DFT results

Formula; Space group; System; measured; Theory; Remark; Surface energy [J/m²]
hcp Fe; P63/mmc; (0001) surface, 3.8 Å film; Fe (δ, Im-3m): mean surface energy = 1.91 J/m² (at melting point, in argon, zero creep); DFT-PBEsol; doubtful: it includes the strain energy of another functional's geometry; 3.19
3R-silver gallium oxide (11-20); -; thickness t = 9.0 Å; -; PET-MAD-S 1.6 (machine-learned potential); -; 1.07